Calculated properties

AM05 predicts that a neutral Te-on-Ag antisite defect (TeAg) in AgTl$_3$Te$_2$ (P2$_1$/c, #14) (24-atom supercell, elemental reference states) (remark: doubtful: it includes the strain energy of another functional's geometry) has an E$_f$ of 0.6 eV.
HSE gives a neutral vacant Ga site (VGa) (next to 3 N) in Ga$_3$N$_2$P (P3m1, #156) (24-atom supercell, elemental reference states) (remark: doubtful: it includes the strain energy of another functional's geometry) an E$_f$ of 5.4 eV.
r²SCAN predicts that neutral interstitial Zr (Zr$_\text{i}$) in Sc$_4$ZrO (P$\bar{1}$, #2) (36-atom supercell, elemental reference states) has an E$_f$ of 2.3 eV.
PET-MAD-S 1.6 (machine-learned potential) gives a neutral vacant Ru site (VRu) in CaRuGa$_2$ (R$\bar{3}$m, #166) (32-atom supercell, elemental reference states) an E$_f$ of 1.1 eV.
r2SCAN+rVV10 predicts that neutral interstitial W (W$_\text{i}$) in VNbW$_2$O$_{10}$ (P4mm, #99) (28-atom supercell, elemental reference states) (remark: doubtful: it includes the strain energy of another functional's geometry) has an E$_f$ of 3.2 eV.
DFT-LDA predicts that a neutral vacant In site (VIn) (site 4 of 4) in In$_4$Ga$_3$As$_7$ (P1, #1) (28-atom supercell, elemental reference states) (remark: doubtful: it includes the strain energy of another functional's geometry) has an E$_f$ of 3.3 eV.
HSE predicts that a neutral Cs-on-Rb antisite defect (CsRb) (site 2 of 2) in CsRb$_2$YI$_6$ (R3, #146) (30-atom supercell, elemental reference states) (remark: doubtful: it includes the strain energy of another functional's geometry) has an E$_f$ of -0.1 eV.
optB88-vdW gives a neutral vacant Pd site (VPd) in La$_2$PdAgGe$_2$ (P$\bar{6}$m2, #187) (24-atom supercell, elemental reference states) (remark: doubtful: it includes the strain energy of another functional's geometry) an E$_f$ of 1.6 eV.